Task: estimate the MS-PBEl result for tetragonal Ba4Sc4As3P (I4mm) (remark: doubtful: it includes the strain energy of another functional's geometry).
Answer: energy of mixing from BaScAs and BaScP in the P4/nmm structure 1.043 meV/atom